DFT results

We ran r²SCAN+rVV10 on the reaction Mg-O-H* + TiCl4 → Mg-O-TiCl3* + HCl (next cycle's ligand exchange; following O-H* + MgCp2 → O-Mg(C5H5)* + CpH and then O-Mg(C5H5)* + H2O → O-Mg(OH)* + CpH; the grafted Mg is bonded to two O and one OH of the surface) on (101)-oriented alpha-cristobalite SiO2 with a silanol number of 4.9 OH/nm2 (all single silanols) (1.63 nm² cell) (remark: not checked against measurements; includes a rearrangement of the surface; other bonds change too; the reference surface relaxed to a lower form; the starting fragment isn't quite the equation's) and found that its adsorption energy E_ads of the reactant (negative = exothermic) is -1.40 eV.
When the reaction B-N-H* + Ti(NMe2)4 → B-N-Ti(NMe2)3* + HNMe2 (next cycle's ligand exchange; following N-H* + BCl3 → N-BCl2* + HCl and then N-BCl2* + NH3 → N-BCl(NH2)* + HCl and then N-BCl(NH2)* + NH3 → N-B(NH2)2* + HCl; the grafted B is bonded to one NH of the surface) on β-Si3N4(0001) with respective NH2 and NH surface densities of 6.0 and 6.0 nm⁻² (1.50 nm² cell) is calculated with HSE06-D3(BJ)//r²SCAN+rVV10 (remark: not checked against measurements), the adsorption energy E_ads of the reactant (negative = exothermic) is -0.77 eV, the reaction energy with reactants and products at infinite separation is -0.57 eV, the reaction energy ΔEr before product desorption, referenced to the separated reactants is -1.03 eV and the energy cost of releasing the product molecule from the surface into the gas phase is 0.46 eV.
We ran HSE06-D3(BJ)//r²SCAN+rVV10 on the reaction Ga(C2H5)3(g) → Ga(C2H5)2* + C2H5* (dissociative adsorption; Ga(C2H5)2 goes to the N atom and C2H5 to the Al atom) at two top atoms that face each other across a trough (bare Al and bare N) on clean AlN(10-10) surface (1.23 nm² cell) (remark: not checked against measurements) and found that its E_ads before reaction (negative = bound) is -2.91 eV and its reaction energy from separated reactants to product is -2.64 eV.
When the etch step (*Si)2SiI2 + I(g) → (*Si)SiI3 + *Si• (I• breaking the Si-Si back bond; once the site has reacted with 1 HI) on Si(111) with one H on each top Si atom (1.15 nm² cell) is calculated with HSE06-D3(BJ)//r²SCAN+rVV10 with a ωB97M-V cluster correction (remark: not checked against measurements; without the halogen atom's spin-orbit coupling), the E_ads before reaction (negative = bound) is -0.50 eV.
We ran r²SCAN+rVV10 on the etch step (*C)2(*CH)CH + OH(g) → (*C)2(*CH)C• + H2O(g) (OH• taking H) on diamond(100)-(2×1), with one H on each dimer atom (1.01 nm² cell) (remark: not checked against measurements) and found that its E_ads before reaction (negative = bound) is -0.33 eV, its ΔE (separated reactants → separated products) is -0.69 eV, its ΔE from separated reactants to adsorbed products, prior to desorption is -1.04 eV and its reaction energy of the product desorption step is 0.35 eV.
When the ligand transfer F* + Si(CH3)4 → CH3* + SiF(CH3)3, which hands CH3 to a top Hf atom (originally bonded to 6 F) on HfF4(-111) facet (1.78 nm² cell) is calculated with r²SCAN+rVV10 (remark: not checked against measurements), the E_ads before reaction (negative = bound) is -0.50 eV, the ΔE (separated reactants → separated products) is 0.69 eV, the ΔE from separated reactants to adsorbed products, prior to desorption is 0.02 eV and the reaction energy of the product desorption step is 0.67 eV.
When the etch step (*Ge)2(*GeBr)GeBr + Br(g) → Ge-Br-Ge, with the radical bridging the two atoms whose bond has parted (Br• breaking the Ge-Ge dimer bond) on Ge(100) 2×1 with both atoms of every dimer bearing one Br (1.28 nm² cell) is calculated with HSE06-D3(BJ)//r²SCAN+rVV10 (remark: not checked against measurements; its electronic state is in doubt; without the halogen atom's spin-orbit coupling), the E_ads before reaction (negative = bound) is -0.32 eV.
When the reaction O-Ti(OiPr)3* + H2O → O-Ti(OH)(OiPr)2* + iPrOH (co-reactant's ligand exchange; following O-H* + Ti(OiPr)4 → O-Ti(OiPr)3* + iPrOH; the grafted Ti is bonded to two O of the surface) on monoclinic HfO2(-111) ALD starting surface with 2.3 terminal hydroxyls and 2.3 bridging hydroxyls (OH) per nm² (1.31 nm² cell) is calculated with r²SCAN+rVV10 (remark: not checked against measurements), the E_ads before reaction (negative = bound) is -1.30 eV, the energy of the separated products relative to the separated reactants is 0.27 eV, the energy of the adsorbed products relative to the separated reactants, before desorption is 0.16 eV and the E_des (product) is 0.11 eV.
We ran r²SCAN+rVV10 on the ligand transfer F* + SiI(CH3)3 → I* + SiF(CH3)3, which hands I to the added Al atom (originally bonded to 5 F) on alpha-AlF3 (01-12) slab with one surplus AlF3 formula unit on the surface (1.92 nm² cell) (remark: not checked against measurements) and found that its E_ads before reaction (negative = bound) is -1.01 eV, its ΔE from separated reactants to adsorbed products, prior to desorption is -0.69 eV and its energy of the separated products relative to the separated reactants, in the most stable surface configuration found is -0.03 eV.
We ran rev-vdW-DF2//r²SCAN+rVV10 on the ligand transfer F* + Hhfac → hfac* + HF, which hands hfac to the added Zn atom (originally bonded to 5 F) on (110) ZnF2 with one additional ZnF2 unit (1.65 nm² cell) (remark: not checked against measurements) and found that its E_ads before reaction (negative = bound) is -1.19 eV, its ΔE (separated reactants → separated products) is -0.73 eV, its ΔE from separated reactants to adsorbed products, prior to desorption is -1.08 eV and its reaction energy of the product desorption step is 0.35 eV.
When the ligand transfer F* + SiCl4 → Cl* + SiFCl3, which hands Cl to a top In atom (originally bonded to 3 O and 3 F) on fluorine-terminated bixbyite-type In2O3(111) with a F surface density of 3.4 nm⁻² (1.78 nm² cell) is calculated with HSE06-D3(BJ)//r²SCAN+rVV10 (remark: not checked against measurements; the reagent may bind far more strongly at the surface's O), the E_ads before reaction (negative = bound) is -0.59 eV.
We ran r²SCAN+rVV10 on the reaction Ga(CH3)3(g) → Ga(CH3)2* + CH3* (dissociative adsorption; Ga(CH3)2 goes to the As atom and CH3 to the Ga atom) at two bonded surface atoms (bare Ga and bare As) on clean GaAs(110) surface under −1.5% in-plane strain (1.31 nm² cell) (remark: not checked against measurements) and found that its E_ads before reaction (negative = bound) is -0.97 eV and its reaction energy from separated reactants to product is -1.37 eV.